Calculated properties

r²SCAN run on cubic hafnium zinc nitride Hf3Zn3N (Fd-3m, cubic) (remark: without LO-TO splitting) finished: top zone-centre optical mode = 566 1/cm
r2SCAN+rVV10 and r2SCAN run on rhombohedral indium telluride InTe (R-3m, rhombohedral) finished: electron–LO-phonon coupling constant αe = 0.321, polaron binding energy E_pol (electron) = 6.5 meV, conduction-band polaron mass = 0.27 m0, hole polaron coupling constant (Froehlich alpha) = 0.385, hole-polaron binding energy Eb = 7.9 meV, m_pol (holes) = 0.21 m0